an adlayer of atomic C on Rh(111) (1.01 nm² cell) was studied in rev-vdW-DF2 (remark: a forced packing, past saturation), where its work function at an adsorbate density of 13.9 nm⁻² equals 6.05 eV and its q_Bader per adsorbate (average, 13.9 nm⁻²) equals -0.23 e.
an isolated system of one neutral bromine atom and one neutral bismuth atom (b = 0 trajectory on the lowest electronic state found, as a function of relative translational energy) was studied in scalar-relativistic PBE0 (remark: not checked against measurements; lacks spin-orbit coupling, which matters here), where its classical turning point at 1 eV equals 2.023 Å, its classical turning point at 3 eV equals 1.936 Å, its classical turning point at 10 eV equals 1.760 Å, its classical turning point at 30 eV equals 1.527 Å and its classical turning point at 100 eV equals 1.230 Å.
Within rev-vdW-DF2, P adlayer on the Si-terminated Mo5Si3(110) surface (supercell area of 1.01 nm²) is found to have a work function at an adsorbate density of 1.0 nm⁻² of 5.01 eV, a q_Bader per adsorbate (average, 1.0 nm⁻²) of -0.68 e, a work function at an adsorbate density of 4.0 nm⁻² of 5.20 eV, a q_Bader per adsorbate (average, 4.0 nm⁻²) of -0.81 e, a work function at an adsorbate density of 6.0 nm⁻² of 5.10 eV and a q_Bader per adsorbate (average, 6.0 nm⁻²) of -0.76 e.
Within HSE06 on r2SCAN geometries, an O atom (bonded to 2 In and 1 Ga; 2.61 Å from the defect) at an O vacancy (charge +2; the missing O was bonded to 3 In and 1 Ga; nearest metals In at 2.1 Å, In at 2.5 Å, In at 2.5 Å, Ga at 2.8 Å and Ga at 3.7 Å) in amorphous In-Ga-Zn-O (In:Ga:Zn = 3:2:1) (remark: such values missed their lab check; a learned potential made the glass) is found to have a NQCC C_Q for ¹⁷O of 6.18 MHz.
The reaction [CH3S]* + MoCl5 → Cl* + [CH3S]MoCl4* at a full inhibitor layer of methanethiol (bound by MeSH → CH3S* + ½ H2; 8.1 per nm²) on pristine W(110) (1.48 nm² slab cell, gas phase at 10 Pa) was studied in transition-state theory on r2SCAN+rVV10 (remark: not checked against measurements; a lower path may exist; a product has no bond to the surface, and might desorb; each molecule is taken to wait as the bound ion; from a constrained structure, not a true saddle; with estimated vibrations), where its log10 of the reverse rate constant in s⁻¹ at 400 °C equals -3.3.
Mo(PF3)4 adsorbed on Mo(110) was studied in rev-vdW-DF2, where its net QTAIM charge on the adsorbate equals -1.26 e, its work function change upon adsorption at one adsorbate per 1.75 nm² equals 0.56 eV and its harmonic ν_max of the adsorbate equals 840 cm⁻¹.
the splitting of the Si–Si bond of the SiGe model cluster SiH(GeH3)2-SiH3 in water with HF2⁻ as the etching species (with 3 extra explicit water molecules and 1 M etchant, via an associative route) was studied in r2SCAN-D4/SMD//B3LYP-D4 (remark: this method missed its lab check), where its free energy of activation ΔG_act (25 °C, max. rise from reactants or any prior minimum) equals 116.8 kJ mol⁻¹ and its log10 k (Eyring, per bond, k in s⁻¹, 25 °C, 1 M etchant) equals -7.7.
Within r2SCAN, La3Sn7 (Cmmm) (r2SCAN structure, axes a < c < b) is found to have a ballistic-limit conductance per cross-sectional area, current crossing the (111) plane of 0.323 ×10¹⁵ S/m².
Within PBEsol on rescaled r2SCAN geometries, H trapped at a vacancy of Al in NbAl3 (I4/mmm) (the lowest of the inequivalent Al sites, H next to 2 Nb and 2 Al) (remark: not checked against measurements; it has a very soft mode at the vacancy, so its vibrations are rough) is found to have a trapping energy of interstitial hydrogen at the vacancy (positive if trapping is favourable, including r2SCAN zero-point energy) of 0.89 eV.
Within optB88-vdW//r2SCAN+rVV10, the reaction C2H3O2* → C2H3O* + O* at a full inhibitor layer of acetic acid (bound by AcOH → C2H3O2* + ½ H2; 6.8 per nm²) on pristine Co(0001) (surface cell area 1.47 nm²) (remark: r2SCAN+rVV10 missed its lab check on layers' densities and losses; other bonds change too; the products may lie far above their lowest places) is found to have a reaction energy before product desorption of 1.02 eV.
the first transition state in the aqueous cleavage of the Si-O bond of SiH2(OSiH3)-OSiH3 (a cluster model of hydrogen silsesquioxane) by HF (3 further explicit waters, etchant at 1 mol/L, associative path; at this point: Si-F forms and 2 H transfers) was studied in B3LYP-D4/C-PCM, where its length of the Si–O bond to the leaving group equals 1.696 Å, its imag. freq. (abs. value) equals 488 cm⁻¹, its Si-F distance (forming bond) equals 1.903 Å and its ∠(incoming group···central atom–leaving group) equals 87 deg.
Within r2SCAN on HSE06 geometries, C at the O position (C_{O}) in wurtzite zinc oxide (P63mc, #186) (charge +1, spin 3/2, about C3v symmetry, nucleus: C with 4 Zn at 2.14 to 2.17 Å, part of the defect and with the most spin) (remark: this charge is never the stable one; in a test radical the isotropic part was over 25% off the all-electron value) is found to have an isotropic ¹³C hyperfine coupling constant of 79.1 MHz and a ¹³C anisotropic hyperfine parameter b (A∥ = a + 2b) of 0.45 MHz.